Computed values

| Compound | Space group | System | Functional | Computed absorption onset relative to the band gap [eV] | Refractive index at a wavelength of 589 nm | Birefringence (λ = 589 nm) |
|---|---|---|---|---|---|---|
| Pb2(BO3)F | P1 | gap: HSE06, wavelength: 589, thickness: 500 | an independent-particle absorption spectrum (r²SCAN, shifted to HSE06's gap) | 0.18 | 2.07 | 0.155 |